lanthanum yttrium aluminum carbide La$_5$YAl$_2$C$_2$ (I4/mmm, No. 139); PET-OMat-S (machine-learned potential) (remark: doubtful: the cell and its end members may not have kept one structure); ΔH$_{mix}$ relative to Y$_3$AlC (Pm$\bar{3}$m) and La$_3$AlC (Pm$\bar{3}$m) 15.89 meV per atom